Computed values

crystal  space group  system  method  calculated E_gap [eV]  experiment
SrTa2S5O  Cm  +1% uniaxial strain along [001]  GGA-PBEsol  1.22  -
Cs2Rb2OIBr  I4mm  -  r2SCAN+D3(BJ)-ATM  1.51  -
MgZn5S3Se3  P3m1  +2.4% biaxial strain in the (0001) plane, other dimensions held  r²SCAN  2.09  -
LaYZnGa  Imm2  -  r²SCAN  0.00  -
AuZn  P213  -  WC  0.00  AuZn (CsCl type, Pm-3m): band gap = 0 eV (a metal, no gap)
Cd2Si2PSbAs2  C2  -1% uniaxial strain along [010]  r2SCAN+D4+SOC  0.96  -
K2NaBi  P63/mmc  -3% biaxial strain in the (0001) plane, other dimensions held  r²SCAN  0.43  -
Fe2Ni2Al  R-3m  -  r²SCAN  0.00  -
Sr3InO  Pm-3m  -  rev-vdW-DF2  0.00  -
BeCd2Te3  P3m1  +2.4% biaxial strain in the (0001) plane  GW (G₀W₀@r2SCAN)  2.11  -
NbCuRhAl  P4mm  -  HSE  0.00  -
AsNbO4  I41/a  -  Hartree-Fock  9.68  -
CdZn4S3Te2  R3m  -0.75% biaxial strain in the (11-20) plane  HSE  1.28  -
CaZnSi  C2/m  -  r²SCAN  0.00  -
Al2O3  R3m  on the lattice of Ga2O3  PBEsol+D3(BJ)  3.10  unstrained Al2O3 (α (corundum), R-3c): band gap = 9.0 eV (approximate value)
Ti3Ta3C2N4  P3m1  -  r²SCAN  0.00  -